pre-perovskite PbTiO$_3$, In$_{\mathrm{Pb}}$ center, 1 in every 8 substituted
functional: PBE
cell spin magnetic moment: 1 Bohr magnetons

GeSi5N8 (space group R-3m), In substituting for Si (4-fold site), 1 in 20
functional: PBE
cell spin magnetic moment: 0.948 Bohr magnetons
largest atomic spin magnetic moment: 0.062 Bohr magnetons

cubic ordered BaZr$_{0.5}$Ti$_{0.5}$O$_3$ (space group Fm$\bar{3}$m), neutral V$_{\mathrm{Ba}}$ center, 40-atom supercell
functional: PBE
remark: doubtful: the moment doesn't fit the electron count, so bands are partly filled on this k-mesh
cell spin magnetic moment: 0.665 Bohr magnetons
largest atomic spin magnetic moment: 0.033 Bohr magnetons

hexagonal ordered Cs$_{0.5}$Rb$_{0.5}$NiCl$_3$ (space group P$\bar{6}$m2), neutral V$_{\mathrm{Cl}}$ center (site 2 of 2), 30-atom supercell
functional: r2SCAN
cell spin magnetic moment: 11 Bohr magnetons
largest atomic spin magnetic moment: 1.602 Bohr magnetons